In experiments on Be2C (Fm-3m), the Young's modulus is 314.4 GPa (CaF2 type). r2SCAN+rVV10 gives diberyllium carbide (space group Fm3̄m, cubic) a G of 244 GPa and a Young's modulus E of 526 GPa.

DFT (r2SCAN) gives barium cuprate (space group Cmcm, orthorhombic) a G of 37 GPa and a Young's modulus E of 96 GPa.